Calculated properties

We ran DFT (PBEsol) on V4Ga3Si5 (P1) and found that its heat of formation is -0.19 eV per atom.

When YIr2P2 (P4/nmm, tetragonal) is calculated with DFT (PBEsol), the heat of formation is -1.06 eV per atom.